{"compound": "C2H6Cl5SeTa", "space_group": "Cmc2_1", "system": "sheared by +3.38% between the [001] and [100] axes", "method": "PBE0", "calculated lowest direct bandgap [eV]": 3.987}
{"compound": "AsCl3", "space_group": "R-3", "system": "at 3 GPa", "method": "r2SCAN-L", "calculated band gap [eV]": 3.63}